First-principles data

Al4 Ba2 Pd1 Pt3 (space group P-4m2) / r²SCAN / mean Bader atomic volume of barium 24.0 Å³ / mean Bader atomic volume of palladium 24.8 Å³ / mean Bader atomic volume of platinum 33.7 Å³ / mean Bader atomic volume of aluminum 9.2 Å³
Ge5 Rh3 Tm2 (space group C2/c) / r²SCAN / mean Bader atomic volume of thulium 15.6 Å³ / mean Bader atomic volume of rhodium 19.3 Å³ / mean Bader atomic volume of germanium 17.0 Å³
GeF2 (germanium difluoride) (space group C2/c) / r2SCAN+rVV10 / mean Bader atomic volume of germanium 18.0 Å³ / mean Bader atomic volume of fluorine 14.0 Å³
Sc2IrGa (space group P4/mmm) / r²SCAN / mean Bader atomic volume of scandium 10.6 Å³ / mean Bader atomic volume of iridium 26.0 Å³ / mean Bader atomic volume of gallium 23.3 Å³
Cl6 Cs2 Cu1 Li1 (space group I4/mmm) / r2SCAN+rVV10 / mean Bader atomic volume of cesium 34.8 Å³ / mean Bader atomic volume of lithium 3.8 Å³ / mean Bader atomic volume of copper 10.5 Å³ / mean Bader atomic volume of chlorine 29.6 Å³
Ag6 Al1 Ga1 Sr2 (space group C2/m) / r²SCAN / mean Bader atomic volume of strontium 21.6 Å³ / mean Bader atomic volume of silver 26.6 Å³ / mean Bader atomic volume of gallium 20.9 Å³ / mean Bader atomic volume of aluminum 14.0 Å³
B2 HoCd / r²SCAN / mean Bader atomic volume of holmium 19.3 Å³ / mean Bader atomic volume of cadmium 31.4 Å³
SrPd3Pt2 (space group P6/mmm) / r²SCAN / mean Bader atomic volume of strontium 17.5 Å³ / mean Bader atomic volume of palladium 18.3 Å³ / mean Bader atomic volume of platinum 19.9 Å³
FrK5Br6 (space group C2/m) / r2SCAN+rVV10 / mean Bader atomic volume of francium 43.5 Å³ / mean Bader atomic volume of potassium 22.6 Å³ / mean Bader atomic volume of bromine 48.5 Å³
Ag2 Ga5 Zn5 (space group C2/m) / r²SCAN / mean Bader atomic volume of silver 18.9 Å³ / mean Bader atomic volume of zinc 14.9 Å³ / mean Bader atomic volume of gallium 17.5 Å³
Nb1 O4 Ti1 (space group C2/m) / r2SCAN+U / mean Bader atomic volume of titanium 8.2 Å³ / mean Bader atomic volume of niobium 9.6 Å³ / mean Bader atomic volume of oxygen 14.9 Å³
C17H13NO (space group P-1) / r2SCAN+rVV10 / mean Bader atomic volume of carbon 10.2 Å³ / mean Bader atomic volume of hydrogen 6.3 Å³ / mean Bader atomic volume of oxygen 18.4 Å³ / mean Bader atomic volume of nitrogen 15.9 Å³
Sc3 Se1 (space group I-4) / r²SCAN / mean Bader atomic volume of scandium 18.5 Å³ / mean Bader atomic volume of selenium 29.0 Å³
Bi2 Cl7 Tl1 (space group P-1) / r2SCAN+rVV10 / mean Bader atomic volume of thallium 30.8 Å³ / mean Bader atomic volume of bismuth 20.5 Å³ / mean Bader atomic volume of chlorine 30.3 Å³
Li6NiBr8 (space group Fm-3m) / r2SCAN+U / mean Bader atomic volume of lithium 3.9 Å³ / mean Bader atomic volume of nickel 11.3 Å³ / mean Bader atomic volume of bromine 36.1 Å³
Ni2 Sc1 Y1 (space group Amm2) / r²SCAN / mean Bader atomic volume of yttrium 16.1 Å³ / mean Bader atomic volume of scandium 12.4 Å³ / mean Bader atomic volume of nickel 22.2 Å³